DFT results

Formula, System, Method, Remark, Result
gaseous Sc(NHMe)3, -, PBE0-D3(BJ), -, interatomic distance between the central scandium atom and the nitrogen atom of the ligand 1.996 angstrom; intrinsic atomic orbital partial charge on the central scandium 1.35 e; Q_Bader of the central Sc 1.98 e
second transition state in the aqueous cleavage of the Sc-N bond of Sc(OH)2(H2O)-NHSc(OH)2(H2O) (a cluster model of ScN) by H2O2 (keeping its O-O bond), "3 further explicit waters, etchant at 1 mol/L, a path on which the metal first binds the new group; at this point: H transfer", B3LYP-D4/C-PCM, -, Sc–N(leaving group) distance 2.209 angstrom; abs(ν_imag) 670 cm⁻¹
transition state in the aqueous cleavage of the Sc-N bond of Sc(OH)2(H2O)-NHSc(OH)2(H2O) (a cluster model of ScN) by acid hydrolysis with H3O⁺, "3 further explicit waters, etchant at 1 mol/L, hydrolysis; at this point: Sc-N breaks and H transfer", B3LYP-D4/C-PCM, -, Sc–N(leaving group) distance 2.929 angstrom; abs(ν_imag) 139 cm⁻¹
"TS1 (Sc(OH)₂(H₂O)-NHSc(OH)₂(H₂O) + HCl, Sc–N cleavage, ScN cluster model, aq.)", "3 further explicit waters, etchant at 1 mol/L, its parts already together, a path on which the metal first binds the new group; at this point: Sc-Cl forms", B3LYP-D4/C-PCM, -, Sc–N(leaving group) distance 2.178 angstrom; abs(ν_imag) 66 cm⁻¹; bond-forming Sc–Cl distance 3.450 angstrom; ∠(incoming group···central atom–leaving group) 82 degrees
second reaction intermediate (IM2) in the aqueous-phase Sc–N scission of the ScN model cluster Sc(OH)₂(H₂O)-NHSc(OH)₂(H₂O) by H₃PO₄, "3 further explicit waters, etchant at 1 mol/L, a path on which the metal first binds the new group; at this point: with the bond whole and a new group other than water on the metal", B3LYP-D4/C-PCM, -, Sc–N(leaving group) distance 2.221 angstrom
gaseous Sc(NH2)3⁻, "doublet, anion of: triamidoscandium", ωB97X-D3(BJ), the ion is at best metastable, distance from central Sc to ligand N 2.043 angstrom; minimum bond angle θ(N–Sc–N) 112 degrees; maximum bond angle θ(N-Sc-N) 113 degrees